1. CuFCl in F-43m: GGA-PBE net magnetization 0.33 μB per atom
2. HgBa2MnO4 in P4/mmm: RPBE+U net magnetization 0.37 μB per atom